Calculations on Mg impurity replacing Hf at the 180° DW on (010) in the polar o-phase (Pca2_1) of HfO2 (sign-flipped tetragonal distortion, zero polar-layer shift, Pbca-like at the wall, q = -2, defect at x = 0, y = 0, z = 0 of the nonpolar parent cell, areal density 1/(53 Å²) on the wall, wall migration with oxygen passing through the plane of cations) with PBEsol on r2SCAN+rVV10 geometries (remark: not checked against measurements) yield a barrier for the same area of wall without the defect of 0.806 eV. Calculations on fcc Rh Σ27 (1 -4 1)/(-11 -4 5) asymmetric grain boundary (θ = 35.4°) with interstitial O (stability rank 132 (of 146 sites, from the most stable down) by ML interatomic potential, 1.09 solute atoms per nm² of area) with r2SCAN (remark: not checked against measurements) yield a segregation energy from its most stable site in bulk Rh (negative if bound) of -0.10 eV. Calculations on CH2OH* → CH2* + OH* on Ni(111) with harmonic transition-state theory on r2SCAN+rVV10//rev-vdW-DF2 (remark: the same calculation in rev-vdW-DF2 missed its lab check on barriers) yield a log10 of the forward rate constant in s⁻¹ (200 °C) of 6.5, a log10 of the forward rate constant in s⁻¹ (300 °C) of 7.6, a log10 of the forward rate constant in s⁻¹ (400 °C) of 8.5 and a log10 of the backward rate constant in s⁻¹ (300 °C, per site at unit coverages) of -1.5. Calculations on a Zn atom (bonded to 4 O; 3.47 Å from the defect) at interstitial H (charge +1; as a hydroxyl; nearest metals In at 2.5 Å, In at 2.7 Å, In at 2.7 Å, Zn at 2.7 Å and Ga at 2.7 Å) in amorphous InGaZnO4 quenched at 3 K/ps with r2SCAN (remark: not checked against measurements; a learned potential made the glass; without the cell's charged background, about 0.2 eV higher per unit of positive charge; with the core hole its sign may differ) yield an initial-state Zn 1s binding-energy shift (relative to its element's mean in the defect-free film) of 0.52 eV and an initial-state Zn 1s binding-energy shift (relative to the same atom without the defect) of 0.17 eV.